- Ag2VPO6 (C2/m), +2% biaxial strain parallel to (100): GGA-PBEsol (remark: doubtful) electron band mass 4.01 m₀
- Ca4SnTe5 (I4/mmm), pressurized to 6 GPa: r²SCAN electron band mass 0.34 m₀
- Rb2MgCl2Br2 (I4/mmm): r²SCAN+SOC electron band mass 0.38 m₀
- CdBi2S4 (C2/m): HSE electron band mass 0.30 m₀
- Zr2S3Se (Pm): revTPSS electron band mass 0.57 m₀
- As3N5 (C2/c), pressurized to 5 GPa: GGA-PBEsol electron band mass 0.35 m₀
- CS2 (P42/mnm), +2.25% biaxial strain in the (001) plane, other dimensions held: vdW-DF electron band mass 1.77 m₀
- LiCN (Pnma), applied [001]–[010] shear of +1.2%: TM electron band mass 1.40 m₀
- GaAl2B2As5 (R3m): r²SCAN electron band mass 0.13 m₀
- Sb3As5O14 (P-1): r²SCAN electron band mass 1.15 m₀
- γ-nitrogen (N), pressurized to 4 GPa: DFT-LDA electron band mass 0.91 m₀
- ScTlSe2O8 (P-3m1): vdW-DF-cx electron band mass 0.61 m₀
- LiCdBN2 (I-4m2): AM05+U electron band mass 0.48 m₀
- NaCaScF6 (P3): GGA-PBEsol (remark: doubtful) electron band mass 5.25 m₀
- 2H delafossite AgAlO2, applied [0001]–[11-20] shear of +4.5%: GLLB-SC electron band mass 0.53 m₀
- ZnTe (R-3m): rev-vdW-DF2 electron band mass 0.13 m₀; vs experimental value: ZnTe (cubic (Td), F-43m): electron mass 0.12 m_e (single crystal)
- Ga3AlPSb3 (Pmm2): TASK electron band mass 0.17 m₀
- BaAgPTe4 (I-4): GGA-PBEsol electron band mass 0.86 m₀
- Li9BiSb2 (Immm), +1.5% biaxial strain in the (001) plane, other dimensions held: GGA-PBEsol (remark: doubtful) electron band mass 0.36 m₀
- K2TlPO4 (Imm2), -0.75% biaxial strain parallel to (001): r²SCAN+D3(BJ) (remark: doubtful) electron band mass 1.13 m₀
- Ga2Al5Sb7 (R3m): r²SCAN electron band mass 0.12 m₀
- BaGe7P12 (R-3): TASK electron band mass 0.76 m₀
- NaICl2 (P6_3/mmc): SOGGA11 electron band mass 0.79 m₀
- C6H8O4 (P1), pressurized to 3 GPa: PBEsol+D3(BJ) (remark: doubtful: the cell's symmetry or starting geometry may have kept it from a lower structure) electron band mass 2.43 m₀